compound	symmetry	case	method	remark	result
Fe$_3$As	Pm$\bar{3}$n	neutral vacant Fe site, Fe-rich environment, 32 atoms per supercell	N12	doubtful: it includes the strain energy of another functional's geometry	E$_{form}$ 1.35 eV
Hg$_2$ZnSTe$_2$	P3m1	(11$\bar{2}$0) facet, film 4.4 angstroms in thickness	DFT (PBEsol)	-	E$_{surf}$ 0.17 J m-2
HfCu2	P6/mmm	(10-11) surface, 6.7 Å film	HLE17	-	calculated band gap E$_g$ 0.00 eV
Co$_2$Al$_3$Si	Fd$\bar{3}$m	-	HSE06 hybrid DFT	-	bulk modulus B$_0$ 169 GPa
NaCa$_3$RuO$_6$	R$\bar{3}$c	Mn replacing Ru, 1/4 substitution	r2SCAN meta-GGA	not the ground state	cell length a 9.163 angstrom; length of lattice vector c 11.11 angstrom; avg. dopant–NN distance (6 neighbors) 1.924 angstrom; relative change in mean atomic volume -1.199 %
CoPd2Ni5	Immm	-	PET-OMat-S (machine-learned potential)	-	Hill shear modulus 53.14 GPa; VRH Young's modulus 145.4 GPa; ν$_{VRH}$ 0.368; isotropic aggregate V$_P$ 5.136 km/s; speed of sound (shear waves, polycrystal) 2.346 km/s; θ$_D$ from elastic constants 342.4 K
Ti$_2$MnRh$_2$AuGa$_2$	P$\bar{4}$m2	-	r2SCAN meta-GGA	-	volume per atom 14.2 Å^3/atom
Pd2Au3CuSn6	P-3m1	-	HSE06 hybrid DFT	-	D(E) averaged from about 0.4 eV below to about 0.4 eV above E$_F$ 0.310 states/eV per atom
Nb$_8$CN$_3$	P$\bar{3}$m1	O replacing N (site 2 of 2), 1/12 substitution	PBEsol+DMFT	-	largest lasting magnetic moment of any d shell in the paramagnetic regime 0.084 Bohr magnetons; largest unscreened (instantaneous) d-shell local moment 1.692 Bohr magnetons
4H-BaCrO$_3$	-	neutral vacant Cr site, 40-atom supercell	HSE06 hybrid DFT	not the ground state	D(E) averaged from about 0.4 eV below to about 0.4 eV above E$_F$ 0.105 states/eV per atom; near-E$_F$ spin polarization 98.15 %; total spin magnetic moment of the cell 10 Bohr magnetons; maximum local spin moment 1.770 Bohr magnetons
Ba$_2$HfSe$_4$	I4/mmm	-	r2SCAN meta-GGA	-	reciprocal of the direction-averaged inverse hole effective mass 0.772 mₑ
PdPtGe	P31m	Ga replacing Ge (next to 6 Pd and 3 Pt), 1/9 substitution	PET-OMat-S (machine-learned potential)	-	substitution energy E$_{sub}$ -0.32 eV
TaW$_3$N$_4$	P$\bar{6}$m2	S replacing N (next to 3 Ta and 3 W), 1/16 substitution	r2SCAN meta-GGA	-	D(E) averaged from about 0.4 eV below to about 0.4 eV above E$_F$ 0.420 states/eV per atom
MnPt7	I4/mmm	neutral O interstitial, 32-atom cell	r2SCAN meta-GGA	-	largest host-atom relaxation distance 0.291 angstrom
YInBi$_2$	-	(110) film, roughly 9 Å in thickness, outermost Y sites occupied by Lu	DFT-LDA	doubtful	D(E) averaged from about 0.2 eV below to about 0.2 eV above E$_F$ 0.508 states/eV per atom
BaSrSn4O6	Amm2	-	HSE06 hybrid DFT	-	density 5.548 g/cm³; average distance from each atom to its closest neighbor 2.161 angstrom; cell length a 7.972 angstrom; b 6.169 angstrom; length of lattice vector c 9.687 angstrom; average distance between Ba and its 5 nearest neighbours 2.765 angstrom
Y$_6$MoO$_{12}$	R$\bar{3}$	P replacing O (next to 4 Y), 1/36 substitution	r2SCAN0	doubtful	calculated maximum gap around the Fermi energy 1.925 eV
Cr$_2$Pd$_2$C	R$\bar{3}$m	(10$\bar{1}$1) facet, film 4.8 angstroms in thickness	r2SCAN+rVV10	doubtful: the run may have ended in a false, metastable or unconverged electronic or spin state	electron work function 4.54 eV
Ag$_4$Cu$_2$AsPSe$_8$	C2	-	HSE06 hybrid DFT	-	calculated band gap E$_g$ 0.76 eV
IrO$_2$	P4$_2$/mnm	Se replacing Ir, x_Se = 12.5%	HSE06 hybrid DFT	-	D(E) averaged from about 0.4 eV below to about 0.4 eV above E$_F$ 0.335 states/eV per atom
NaC	Immm	(010) facet, film 10.8 angstroms in thickness	HSE06 hybrid DFT	-	calculated band gap E$_g$ 4.56 eV
ScMnAl	Imma	-	r2SCAN+rVV10	-	D(E) averaged from about 0.4 eV below to about 0.4 eV above E$_F$ 0.975 states/eV per atom
Cu2InSeS2	Cc	-	r2SCAN meta-GGA	-	D(E) averaged from about 0.4 eV below to about 0.4 eV above E$_F$ 0.477 states/eV per atom
quadruple perovskite AgCu$_3$V$_4$O$_{12}$	-	neutral vacant O site, 40-atom supercell	r2SCAN+D3(BJ)	-	near-E$_F$ spin polarization 93.50 %; total spin magnetic moment of the cell 2 Bohr magnetons; maximum local spin moment 0.771 Bohr magnetons